DFT results

Q: What does DFT (r2SCAN) give for AlCa2AsO6 in Fm-3m (under 6 GPa pressure)?
A: The atomic volume is 10 Å3/atom.

Task: estimate the DFT (PBEsol) result for Cd2SSe in P3m1 (ε_biax = +1% in the (0001) plane).
Answer: atomic volume 27 Å3/atom